Computed values

monoclinic C31H19N3 (Cc), at 4.5 GPa / r2SCAN+D3(BJ) (remark: doubtful: the cell isn't fully relaxed) / directional harmonic mean hole mass ⟨1/mh*⟩⁻¹: 2.289 m_0
cubic Cs2SiH6 (Fm-3m), -1% uniaxial strain along [001] / DFT-LDA (remark: doubtful) / directional harmonic mean hole mass ⟨1/mh*⟩⁻¹: 1.493 m_0
rhombohedral SnAg2Cl6 (R-3), -1% biaxial strain in the (0001) plane / r2SCAN+D3(BJ) (remark: doubtful) / directional harmonic mean hole mass ⟨1/mh*⟩⁻¹: 2.123 m_0
monoclinic SnCa2Sr4GeSe8 (C2/m), +1.2% shear strain between [001] and [010] / r2SCAN meta-GGA (remark: doubtful) / directional harmonic mean hole mass ⟨1/mh*⟩⁻¹: 0.780 m_0
triclinic Bi2SO5 (P1), at 7.5 GPa / mBJ / directional harmonic mean hole mass ⟨1/mh*⟩⁻¹: 1.721 m_0
monoclinic C3HClTe3 (P2_1/c), at 4 GPa / r2SCAN+rVV10+SOC / directional harmonic mean hole mass ⟨1/mh*⟩⁻¹: 1.257 m_0
monoclinic Zn6S2Se3Te (Pm) / DFT (PBEsol) / directional harmonic mean hole mass ⟨1/mh*⟩⁻¹: 0.277 m_0
Cd4ZnSTe4 (Cm) / vdW-DF / directional harmonic mean hole mass ⟨1/mh*⟩⁻¹: 0.136 m_0
zircon-type HfSiO4, +1% uniaxial strain along [001] / GAM / directional harmonic mean hole mass ⟨1/mh*⟩⁻¹: 2.368 m_0 / total energy per atom referenced to zero strain: 1.077 meV/atom / axial stress under uniaxial loading (tensile positive): 3.442 GPa
trirutile Ta2ZnO6 / WC / directional harmonic mean hole mass ⟨1/mh*⟩⁻¹: 1.883 m_0
hexagonal WO3 (P6/mmm), +2% biaxial strain in the (11-20) plane / DFT (PBEsol) (remark: doubtful) / directional harmonic mean hole mass ⟨1/mh*⟩⁻¹: 1.942 m_0
monoclinic GaSbO4 (C2/m) / OFR2 (remark: doubtful) / directional harmonic mean hole mass ⟨1/mh*⟩⁻¹: 6.207 m_0
tetragonal Al2Ba2O5 (P4/mmm), at 20 GPa / DFT (PBEsol) (remark: doubtful) / directional harmonic mean hole mass ⟨1/mh*⟩⁻¹: 0.903 m_0
rhombohedral As2SSe2 (R-3m) / LAK / directional harmonic mean hole mass ⟨1/mh*⟩⁻¹: 0.727 m_0
trigonal W2HfSe8 (P-3m1) / AK13 / directional harmonic mean hole mass ⟨1/mh*⟩⁻¹: 0.791 m_0
tetragonal CdMgSi2As4 (I-4) / M11-L / directional harmonic mean hole mass ⟨1/mh*⟩⁻¹: 0.314 m_0
monoclinic Al2Ga3As4Sb (Cm) / LAK / directional harmonic mean hole mass ⟨1/mh*⟩⁻¹: 0.208 m_0
trigonal Al3InAsSb3 (P3m1) / SCAN+rVV10 / directional harmonic mean hole mass ⟨1/mh*⟩⁻¹: 0.173 m_0
orthorhombic B5NPAs3 (Imm2) / r2SCAN meta-GGA / directional harmonic mean hole mass ⟨1/mh*⟩⁻¹: 0.269 m_0
monoclinic Mg3Zn3Se2Te4 (Cm), on the lattice of Cd3Mg3Se2Te4 / DFT (PBEsol) / directional harmonic mean hole mass ⟨1/mh*⟩⁻¹: 0.293 m_0
cubic Cs2SeI6 (Fm-3m) / DFT (PBEsol) (remark: doubtful) / directional harmonic mean hole mass ⟨1/mh*⟩⁻¹: 0.716 m_0
monoclinic C8H2Cl4O4 (C2/m), at 1.5 GPa / DFT-LDA / directional harmonic mean hole mass ⟨1/mh*⟩⁻¹: 3.422 m_0
orthorhombic SrBa3Ge2O8 (Amm2), +1.5% shear strain between [100] and [010] / mBJ (remark: doubtful) / directional harmonic mean hole mass ⟨1/mh*⟩⁻¹: 2.144 m_0
cubic BiAgCs2Br6, at 3 GPa / DFT-LDA / directional harmonic mean hole mass ⟨1/mh*⟩⁻¹: 0.269 m_0